DFT results

H-covered Ge(111), reaction Si3H8(g) + H* → Si2H5* + SiH4(g) (exchange with a surface group; the molecule's Si atom gives one of its own H atoms to the leaving group, and takes the surface's) at a surface Ge atom, 1.25 nm² cell by transition-state theory on ωB97M-V//r²SCAN+rVV10 (remark: not checked against measurements) → log10 of the rate of crossing the barrier in s⁻¹ (from the gas at 1 Torr, per free site, 300 °C) -10.3, log10 of the rate of crossing the barrier in s⁻¹ (from the gas at 1 Torr, per free site, 400 °C) -8.5, log10 of the rate of crossing the barrier in s⁻¹ (from the gas at 1 Torr, per free site, 500 °C) -7.2, log10 of the rate constant of crossing the barrier in s⁻¹ (from the adsorbed state, 300 °C) -2.2, log10 of the rate constant of crossing the barrier in s⁻¹ (from the adsorbed state, 400 °C) -0.1, log10 of the rate constant of crossing the barrier in s⁻¹ (from the adsorbed state, 500 °C) 1.5
amorphous SiO2 surface bearing 4.1 OH per square nanometre, etch step (*O)SiF3 + H2O(g) → *OH + SiF3(OH)(g) (H2O breaking the last Si-O back bond; once the site has reacted with 1 HF), initial first coordination shell of one Si: F at 1.56, 1.57, 1.57 Å and O at 1.59 Å, in-plane cell area 1.45 nm² by transition-state theory on HSE06-D3(BJ)//r²SCAN+rVV10 (remark: r2SCAN+rVV10 missed its lab check on barriers; a higher saddle may lie on the way; one patch of a glass that a learned potential made; one site of one small amorphous model; the surface is metastable, as it has a lower form) → log10 of the rate of crossing the barrier in s⁻¹ (from the gas at 1 Torr, per free site, 250 °C) -2.1, log10 of the rate of crossing the barrier in s⁻¹ (from the gas at 1 Torr, per free site, 600 °C) -0.5, log10 of the rate constant of crossing the barrier in s⁻¹ (from the adsorbed state, 25 °C) -6.4, log10 of the rate constant of crossing the barrier in s⁻¹ (from the adsorbed state, 250 °C) 1.6, log10 of the rate constant of crossing the barrier in s⁻¹ (from the adsorbed state, 600 °C) 5.8
hydrogen-covered silicon (110) surface, reaction Si2H6(g) + H* → Si2H5* + H2(g) (exchange with a surface group; the molecule's Si atom gives one of its own H atoms to the leaving group, and takes the surface's) at a surface Si atom, 1.25 nm² slab cell by transition-state theory on r²SCAN+rVV10 (remark: not checked against measurements) → log10 of the rate of crossing the barrier in s⁻¹ (from the gas at 1 Torr, per free site, 400 °C) -10.4, log10 of the rate of crossing the barrier in s⁻¹ (from the gas at 1 Torr, per free site, 600 °C) -7.0, log10 of the rate of crossing the barrier in s⁻¹ (from the gas at 1 Torr, per free site, 800 °C) -4.9, log10 of the rate of crossing the barrier in s⁻¹ (from the gas at 1 Torr, per free site, 1000 °C) -3.4, log10 of the rate constant of crossing the barrier in s⁻¹ (from the adsorbed state, 400 °C) -2.0
clean (001) surface of silicon with 2×1 periodicity, reaction Si2H6(g) → Si2H5* + H* (dissociative adsorption) at the two atoms of one dimer (bare Ge and bare Ge), 2.36 nm² slab cell by transition-state theory on r²SCAN+rVV10 (remark: this method missed its lab check on barriers) → log10 of the rate of crossing the barrier in s⁻¹ (from the gas at 1 Torr, per free site, 400 °C) 2.1, log10 of the rate of crossing the barrier in s⁻¹ (from the gas at 1 Torr, per free site, 600 °C) 2.1, log10 of the rate of crossing the barrier in s⁻¹ (from the gas at 1 Torr, per free site, 800 °C) 2.1, log10 of the rate of crossing the barrier in s⁻¹ (from the gas at 1 Torr, per free site, 1000 °C) 2.1, log10 of the rate constant of crossing the barrier in s⁻¹ (from the adsorbed state, 400 °C) 8.5, log10 of the rate constant of crossing the barrier in s⁻¹ (from the adsorbed state, 600 °C) 9.3
H-precovered Si(001)-(2×1), reaction site excepted, with one C atom in the subsurface directly under the site, reaction SiH2Cl2(g) → SiH2Cl* + Cl* (dissociative adsorption) at the two atoms of one dimer (bare Si and bare Si), 2.36 nm² slab cell by transition-state theory on r²SCAN+rVV10 (remark: this method missed its lab check on barriers) → log10 of the rate of crossing the barrier in s⁻¹ (from the gas at 1 Torr, per free site, 400 °C) 3.4, log10 of the rate of crossing the barrier in s⁻¹ (from the gas at 1 Torr, per free site, 600 °C) 2.9, log10 of the rate of crossing the barrier in s⁻¹ (from the gas at 1 Torr, per free site, 800 °C) 2.7, log10 of the rate of crossing the barrier in s⁻¹ (from the gas at 1 Torr, per free site, 1000 °C) 2.6, log10 of the rate constant of crossing the barrier in s⁻¹ (from the adsorbed state, 400 °C) 11.5, log10 of the rate constant of crossing the barrier in s⁻¹ (from the adsorbed state, 600 °C) 11.6